Computed values

GW (G0W0 from r²SCAN) run on La3BiO3 in C2/m finished: theoretical widest band gap in the vicinity of the Fermi level = 1.447 eV, theoretical ε(lowest unoccupied) − ε(highest occupied) = 1.447 eV
r²SCAN+D3(BJ)-ATM run on matlockite-type CaHCl, O dopant on a Cl site (O_Cl), 1 in every 16 substituted finished: theoretical widest band gap in the vicinity of the Fermi level = 3.037 eV, theoretical ε(lowest unoccupied) − ε(highest occupied) = 1.109 eV
HSE06 run on Y3Sc5N8 in C2/m finished: theoretical widest band gap in the vicinity of the Fermi level = 0.970 eV, theoretical ε(lowest unoccupied) − ε(highest occupied) = 0.970 eV
DSH run on CsLiMgS2 in C2/m, neutral Cs vacancy, 30-atom cell finished: theoretical widest band gap in the vicinity of the Fermi level = 4.177 eV, net magnetic moment of the simulation cell (spin only) = 1 Bohr magnetons, maximum local spin moment = 0.117 Bohr magnetons